Relaxed structures from a DFT study of a free-standing (011) film of 8 cation layers cut from polar orthorhombic (Pca21) HfO2; polar axis c, with 4 H2O taken up on each face per 37 Å² cell

They can include metastable forms, forms that only their symmetry keeps from distorting, and reference structures, such as a clean host or a free molecule. Many lattices were held, and may come from another functional. Learned potentials proposed many of the starting structures, and made any amorphous part.

A film (16 H, 16 Hf and 40 O atoms), relaxed in r2SCAN+rVV10:
72
Lattice="5.2247 0 0 0 7.1084 0 0 0 34" pbc="T T F"
H 2.471 2.596 7.005
O 2.352 2.418 7.942
H 1.526 2.938 8.217
H 4.633 3.22 8.297
H 1.819 0.748 8.352
H 4.642 5.691 8.541
O 0.159 3.634 8.735
O 1.656 6.961 8.725
H 2.591 6.608 8.836
O 4.185 6.365 9.069
H 3.424 1.833 9.527
H 3.569 5.062 10.06
O 3.999 1.713 10.3
Hf 0.253 0.044 10.52
O 1.375 1.766 10.571
Hf 0.203 3.418 10.823
O 3.54 4.433 10.816
O 0.998 5.279 10.856
O 4.018 6.913 12.027
Hf 2.792 1.666 12.187
O 1.381 0.094 12.398
Hf 2.469 5.396 12.412
O 4.498 2.762 12.544
O 1.728 3.402 12.587
O 3.835 5.086 13.916
Hf 5.054 7.011 14.027
O 1.224 5.384 14.13
O 3.286 1.048 14.15
Hf 0.177 3.544 14.253
O 0.742 1.569 14.638
O 4.07 3.309 15.758
O 1.482 3.588 15.907
Hf 2.818 5.19 15.882
O 4.543 6.432 15.935
Hf 2.484 1.729 15.964
O 1.905 6.88 16.406
O 3.808 1.528 17.531
O 1.203 1.802 17.691
Hf 5.073 3.39 17.724
Hf 0.17 7.08 17.723
O 3.348 4.635 17.771
O 0.76 5.115 18.152
O 4.027 6.838 19.264
O 1.397 0.032 19.493
Hf 2.785 1.616 19.465
O 4.525 2.818 19.586
Hf 2.446 5.289 19.558
O 1.867 3.324 19.929
O 3.854 5.079 21.079
Hf 5.073 6.944 21.124
O 3.32 0.997 21.341
O 1.208 5.352 21.28
Hf 0.169 3.485 21.426
O 0.766 1.507 21.757
O 3.931 3.178 22.782
Hf 2.879 5.005 22.989
Hf 2.427 1.76 23.129
O 1.45 3.573 23.054
O 4.608 6.362 23.11
O 1.929 6.798 23.48
H 0.969 6.61 23.578
H 4.355 7.075 23.774
O 3.807 1.201 24.621
H 0.131 1.536 24.836
O 1.1 1.774 24.96
O 3.188 4.802 24.982
H 3.377 0.667 25.3
H 4.048 4.51 25.312
H 1.038 2.678 25.36
H 1.782 4.53 25.734
O 0.866 4.246 26.036
H 0.882 4.304 26.995

A film (16 H, 16 Hf and 40 O atoms), relaxed in r2SCAN+rVV10:
72
Lattice="5.2247 0 0 0 7.1084 0 0 0 33" pbc="T T F"
H 2.479 2.595 6.982
O 2.361 2.418 7.919
H 1.535 2.937 8.196
H 1.824 0.745 8.334
H 4.639 3.215 8.276
H 4.647 5.684 8.524
O 0.165 3.63 8.716
O 1.662 6.959 8.708
H 2.597 6.605 8.818
O 4.19 6.36 9.05
H 3.428 1.828 9.506
H 3.57 5.057 10.042
O 4.002 1.707 10.28
Hf 0.255 0.039 10.502
O 1.378 1.762 10.551
Hf 0.204 3.413 10.803
O 3.542 4.429 10.798
O 1 5.275 10.836
O 4.018 6.908 12.009
Hf 2.793 1.661 12.168
O 1.381 0.089 12.38
Hf 2.468 5.39 12.393
O 4.498 2.757 12.525
O 1.728 3.396 12.568
O 3.831 5.079 13.899
Hf 5.051 7.005 14.008
O 3.284 1.044 14.132
O 1.22 5.378 14.111
Hf 0.173 3.538 14.235
O 0.738 1.564 14.618
O 4.066 3.304 15.742
Hf 2.477 1.722 15.944
O 1.477 3.581 15.888
Hf 2.812 5.183 15.867
O 4.535 6.426 15.917
O 1.896 6.874 16.387
O 3.798 1.52 17.512
O 1.194 1.796 17.672
Hf 5.063 3.383 17.708
Hf 0.159 7.074 17.705
O 3.337 4.627 17.756
O 0.749 5.108 18.136
O 4.01 6.829 19.244
Hf 2.77 1.608 19.445
O 1.379 0.027 19.475
Hf 2.43 5.285 19.545
O 4.512 2.805 19.569
O 1.852 3.317 19.911
O 3.843 5.071 21.07
Hf 5.053 6.936 21.105
O 3.294 0.979 21.321
O 1.191 5.354 21.264
Hf 0.159 3.475 21.404
O 0.748 1.49 21.748
O 3.921 3.157 22.757
O 1.451 3.566 23.008
Hf 2.882 4.989 22.987
Hf 2.408 1.745 23.114
O 4.595 6.382 23.11
O 1.932 6.767 23.521
H 0.966 6.592 23.577
H 4.344 7.092 23.772
O 3.78 1.251 24.63
H 0.13 1.552 24.828
O 1.089 1.824 24.925
O 3.249 4.698 24.963
H 3.57 3.826 25.221
H 0.988 2.746 25.309
H 3.359 0.772 25.355
H 0.055 4.767 25.636
H 1.615 4.639 25.751
O 0.765 4.23 26.018

A film (16 H, 16 Hf and 40 O atoms), relaxed in r2SCAN+rVV10:
72
Lattice="5.2247 0 0 0 7.1084 0 0 0 33.3" pbc="T T F"
H 2.398 1.622 6.996
O 2.736 2.465 7.322
H 4.91 3.331 7.489
H 1.922 2.948 7.598
H 1.361 5.805 7.787
H 4.504 5.652 7.875
O 0.302 3.796 8.067
O 1.62 6.705 8.053
H 2.633 6.642 8.175
O 4.157 6.406 8.377
H 3.488 1.92 8.784
H 3.56 5.065 9.395
O 4.032 1.736 9.593
Hf 0.243 0.062 9.844
O 1.401 1.741 9.845
Hf 0.221 3.405 10.132
O 3.525 4.418 10.128
O 0.944 5.282 10.248
O 4.004 6.916 11.328
Hf 2.806 1.666 11.477
O 1.374 0.116 11.718
Hf 2.459 5.399 11.733
O 4.508 2.754 11.857
O 1.732 3.387 11.891
O 3.835 5.085 13.228
Hf 5.052 7.015 13.342
O 1.224 5.382 13.442
O 3.286 1.048 13.456
Hf 0.178 3.54 13.565
O 0.736 1.567 13.967
O 4.073 3.31 15.071
O 1.486 3.587 15.217
Hf 2.822 5.188 15.198
O 4.547 6.43 15.248
Hf 2.488 1.727 15.273
O 1.91 6.88 15.719
O 3.814 1.527 16.841
O 1.211 1.803 17.005
Hf 5.078 3.388 17.036
Hf 0.175 7.081 17.036
O 3.352 4.633 17.084
O 0.765 5.114 17.464
O 4.032 6.838 18.576
O 1.401 0.032 18.806
Hf 2.79 1.616 18.776
O 4.53 2.816 18.898
Hf 2.45 5.289 18.871
O 1.873 3.323 19.243
O 3.858 5.079 20.392
Hf 5.077 6.944 20.437
O 1.212 5.351 20.593
O 3.324 0.997 20.653
Hf 0.174 3.483 20.74
O 0.77 1.506 21.072
O 3.936 3.177 22.095
Hf 2.883 5.004 22.302
Hf 2.432 1.759 22.443
O 1.454 3.572 22.367
O 4.612 6.361 22.423
O 1.933 6.797 22.795
H 0.973 6.609 22.891
H 4.36 7.074 23.087
O 3.812 1.2 23.934
H 0.137 1.535 24.151
O 1.106 1.774 24.275
O 3.194 4.801 24.295
H 3.382 0.666 24.613
H 4.054 4.509 24.624
H 1.043 2.678 24.674
H 1.787 4.531 25.045
O 0.87 4.249 25.346
H 0.885 4.309 26.304
